OH-terminated amorphous HfO₂ (6.7 OH nm⁻²), reaction O-[C4H12NSi]* + HfCp(OMe)3 → O-Hf(C5H5)(OMe)2* + [C4H12NSi]OMe (HfCp(OMe)3 = (cyclopentadienyl)trimethoxohafnium) at a full inhibitor layer of bis(dimethylamino)dimethylsilane (bound by SiMe2(NMe2)2 + H* → SiC4H12N* + C2H7N; 1.7 per nm²), less one molecule per cell,, in-plane cell area 1.19 nm², pressure of the gas 10 Pa by transition-state theory on r²SCAN+rVV10 (remark: not checked against measurements; one patch of a glass that a learned potential made; with estimated vibrations) → log10 of the net rate per site in s⁻¹, ignoring competing reactions (150 °C) -10.2, log10 of the net rate per site in s⁻¹, ignoring competing reactions (250 °C) -6.7, log10 of the net rate per site in s⁻¹, ignoring competing reactions (350 °C) -6.7
OH-terminated amorphous SiO₂ (4.1 OH nm⁻²), reaction [C5H9O2]* + Mo(CO)6 → [C5H9O2]Mo(CO)5* + CO at a full inhibitor layer of pivalic acid (bound by tBuCOOH + OH* → C5H9O2* + H2O; 2.8 per nm²), less one molecule per cell,, in-plane cell area 1.45 nm², pressure of the gas 10 Pa by transition-state theory on HSE06-D3(BJ)//r²SCAN+rVV10 (remark: not checked against measurements; an unconfirmed saddle; one patch of a glass that a learned potential made; the separated products may be too high; the slab has a lower form; with estimated vibrations) → log10 of the net rate per site in s⁻¹, ignoring competing reactions (150 °C) -8.0, log10 of the net rate per site in s⁻¹, ignoring competing reactions (250 °C) -6.5, log10 of the net rate per site in s⁻¹, ignoring competing reactions (350 °C) -5.4
a-Si₃N₄ with 4.3 NH₂/nm² and 4.3 NH/nm², reaction N-H* + MoOF4 → N-MoOF3* + HF at a full inhibitor layer of acetic acid (bound by AcOH + NH2* → C2H3O2* + NH3; 4.3 per nm²), less one molecule per cell,, in-plane cell area 1.16 nm², pressure of the gas 10 Pa by transition-state theory on HSE06-D3(BJ)//r²SCAN+rVV10 (remark: not checked against measurements; its edge-sharing tetrahedra may be unusually reactive; one patch of a glass that a learned potential made; the slab has a lower form; with estimated vibrations) → log10 of the net rate per site in s⁻¹, ignoring competing reactions (250 °C) 1.2, log10 of the net rate per site in s⁻¹, ignoring competing reactions (400 °C) 0.9, log10 of the net rate per site in s⁻¹, ignoring competing reactions (550 °C) 0.8
bare tungsten(110), reaction AlMe3 → AlMe2* + Me* (AlMe3 = trimethylaluminium) at a full inhibitor layer of acetic acid (bound by AcOH → C2H3O2* + ½ H2; 7.4 per nm²), less one molecule per cell,, in-plane cell area 1.48 nm², pressure of the gas 10 Pa by transition-state theory on optB88-vdW//r²SCAN+rVV10 (remark: not checked against measurements; from a constrained structure, not a true saddle; the inhibitors move aside, over an unknown barrier; the product can fall back, so it assumes a further step that takes 1 s; the true top may be higher; with estimated vibrations) → log10 of the net rate per site in s⁻¹, ignoring competing reactions (150 °C) -26.6, log10 of the net rate per site in s⁻¹, ignoring competing reactions (250 °C) -24.4, log10 of the net rate per site in s⁻¹, ignoring competing reactions (350 °C) -22.9